Q: What does r2SCAN on HSE06 geometries give for a substitutional Mn impurity at the In site (MnIn) in bixbyite In2O3 (No. 206) (charge 0, spin 2, on the In site with 6 O at a mean 2.19 Å, about C2 symmetry, nucleus: In with 6 O at 2.14 to 2.20 Å, 3.39 Å from the atom with the most spin, mean of 2 alike) (remark: the isotropic part lacks core polarization)?
A: The ¹¹⁵In isotropic hyperfine constant is 13.3 MHz and the anisotropic ¹¹⁵In hyperfine interaction constant b (A∥ = a + 2b) is 0.49 MHz.